When ScHfP2 in R-3m is calculated with optB88-vdW, the density of states within about 0.2 eV of the Fermi level is 0.353 states/eV per atom and the mean Fermi velocity is 6.845 10⁵ m/s.